Calculated properties

With PET-MAD corrected by r2SCAN, by classical dynamics, we obtain for Cs2Ga2O(BO3)2 (space group C2221, orthorhombic) (temperature: 1200) an average linear CTE (300–1200 K, MD with a DFT-corrected MLIP) of 16.2 ppm/K.